With r2SCAN, we obtain for InZnMg2 (P4/mmm) an interband ε2 (3 eV) of 6.2 and an interband ε2 (5 eV) of 1.2.

Calculations on Ga2Yb (P6_3/mmc) with r2SCAN yield a field gradient Vzz (Ga) of 3.72 ×10²¹ V/m², a field gradient's asymmetry (Ga) of 0.00, a quadrupole coupling size (Ga) of 15.4 MHz and a highest NQR line (Ga) of 7.68 MHz.